formula, case, method, remark, result
amorphous In-Ga oxide (In:Ga = 1:1), "In atom (bonded to 6 O; 3.70 Å from the defect) at an O vacancy with one H 2.6 Å away (charge -1; as H on metal; the missing O was bonded to 2 In and 1 Ga; the metals nearest to the vacant site are Ga at 1.6 Å, In at 1.9 Å, In at 2.0 Å, Ga at 3.6 Å and In at 3.7 Å)", HSE06 on r2SCAN geometries, "such values missed their lab check, which had only other elements; a learned potential made the glass; metals trap two of the electrons, and in HSE06 such forms are almost never as stable as charge +1; the sign means little, as η is near 1", QCC C_Q for In-115 -164 MHz
amorphous indium-gallium oxide (1:2 In:Ga), "In atom (bonded to 5 O at 2.07 to 2.15 Å), quenched structure 5, no defects", r²SCAN, "such values missed their lab check, which had only other elements; a learned potential made the glass", QCC C_Q for In-115 275 MHz; EFG tensor asymmetry 0.37